Q: What does r2SCAN+D3(BJ) give for a sheet of Bi$_{2}$Sb$_{4}$Te$_{9}$ [#8] (1L)?
A: The cleavage energy is 0.31 J/m2.

Task: estimate the PBE+D3(BJ) result for a sheet of ordered InSe$_{0.75}$S$_{0.25}$ [#8] (1L).
Answer: cleavage energy 0.30 J/m2

Q: What does rev-vdW-DF2 give for a sheet of CoFeSeTe [#25] (layer count 2) (remark: doubtful)?
A: The cleavage energy is 0.45 J/m2.

Q: What does SevenNet-l3i5+D3(BJ) (machine-learned potential) give for a 2D form of ordered Sb2Se0.5S0.5Te2 [Pm, No. 6] (2 layers)?
A: The cleavage energy is 0.40 J/m2.

Task: estimate the rev-vdW-DF2 result for a sheet of r-BN [R3m] (2 layers).
Answer: cleavage energy 0.39 J/m2

Q: What does PBE+D3(BJ) give for a sheet of SnVS$_{4}$ [#10] (1L)?
A: The cleavage energy is 0.44 J/m2.

Task: estimate the PBE+D3(BJ) result for a sheet of 1T-niobium diselenide [#164] (1L).
Answer: cleavage energy 0.64 J/m2

Task: estimate the PBE+D3(BJ) result for a sheet of CdI2-type titanium ditelluride (layer count 2).
Answer: cleavage energy 0.67 J/m2

Task: estimate the PBE+D3(BJ) result for a sheet of ordered SnS$_{0.5}$Se$_{1.5}$ [#8] (1L).
Answer: cleavage energy 0.35 J/m2

Q: What does PBE+D3(BJ) give for a sheet of tantalum disulfide [#166] (layer count 3)?
A: The cleavage energy is 0.56 J/m2.

Task: estimate the PBE+D3(BJ) result for a sheet of γ-gallium selenide (1L).
Answer: cleavage energy 0.30 J/m2

Task: estimate the PBE+D3(BJ) result for a sheet of PbSnI4 [P2/m] (1 layer).
Answer: cleavage energy 0.20 J/m2

Task: estimate the PBE+D3(BJ) result for a sheet of alpha-titanium nitride bromide [#59] (layer count 2).
Answer: cleavage energy 0.29 J/m2

Q: What does LDA give for a sheet of TaAsCl [R3m] (1 layer)?
A: The cleavage energy is 0.23 J/m2.

Task: estimate the r2SCAN+D3(BJ) result for a sheet of LaI3 [R-3] (1 layer).
Answer: cleavage energy 0.15 J/m2

Task: estimate the LDA result for a sheet of ordered AlSe$_{0.5}$S$_{0.5}$ [#156] (layer count 4).
Answer: cleavage energy 0.13 J/m2